compound  space group  method  result
Y2ScSb3  No. 12  r2SCAN+rVV10  ε″ (interband, 3 eV) 12; ε″ (interband, 5 eV) 9.2
Ti8FeZn3  No. 123  r2SCAN meta-GGA  ε″ (interband, 0.5 eV) 35; ε″ (interband, 0.75 eV) 27; ε″ (interband, 1 eV) 31; ε″ (interband, 1.25 eV) 26; ε″ (interband, 1.5 eV) 30; ε″ (interband, 2 eV) 29
MgZrAu2  No. 225  r2SCAN meta-GGA  ε″ (interband, 3 eV) 8.6; ε″ (interband, 5 eV) 8.0
LaPd2InGa2  No. 164  r2SCAN meta-GGA  ε″ (interband, 3 eV) 9.5; ε″ (interband, 5 eV) 7.7
Mg3NiSi3  No. 12  r2SCAN meta-GGA  ε″ (interband, 3 eV) 21; ε″ (interband, 5 eV) 8.5
Zr4Ru7P6  No. 229  r2SCAN meta-GGA  ε″ (interband, 0.5 eV) 12; ε″ (interband, 0.75 eV) 15; ε″ (interband, 1 eV) 15; ε″ (interband, 1.25 eV) 22; ε″ (interband, 1.5 eV) 29; ε″ (interband, 2 eV) 19
La2Pt4AgGe3  No. 115  r2SCAN meta-GGA  ε″ (interband, 0.5 eV) 58; ε″ (interband, 0.75 eV) 42; ε″ (interband, 1 eV) 28; ε″ (interband, 1.25 eV) 20; ε″ (interband, 1.5 eV) 17; ε″ (interband, 2 eV) 13
CaNi2Si2  No. 139  r2SCAN meta-GGA  ε″ (interband, 0.5 eV) 58; ε″ (interband, 0.75 eV) 38; ε″ (interband, 1 eV) 24; ε″ (interband, 1.25 eV) 15; ε″ (interband, 1.5 eV) 10; ε″ (interband, 2 eV) 7.9